Q: What does PBEsol give for monoclinic VTiTa2C4 (P2/m, no. 10)?
A: The enthalpy of formation is -0.7 eV per atom.

Task: estimate the HSE06 result for a sheet of CdZnF4.
Answer: E_vac − E_VBM 10.5 eV

Task: estimate the revTPSS result for trigonal MoW2TiS8 (P3m1, no. 156) (-1.5% [11-20] uniaxial strain).
Answer: calculated band gap 0.0 eV

Q: What does LDA give for orthorhombic CoFe3B2 (Fmm2, no. 42) (under biaxial strain of -1.6% in the (010) plane)?
A: The d_max from B to its first coordination shell is 2.108 Å and the strain perpendicular to the (010) plane is 1.243 %.

Task: estimate the PBEsol result for cubic ordered Na0.75Li0.25Cl (P-43m, no. 215).
Answer: εs 4

Q: What does PBE give for a sheet of SnSe2?
A: The unit-cell parameter a is 3.869 Å, the mean nearest-neighbor separation is 2.746 Å and the height difference Δz between the highest and lowest atoms is 3.193 Å.

Q: What does PBE give for tetragonal Al6GaSb7 (I-4m2, no. 119)?
A: The electron effective mass is 0.16 m0.

Task: estimate the PBEsol result for WC-type tungsten mononitride (fixed WC cell).
Answer: Debye temperature from elastic wave velocities 491.5 K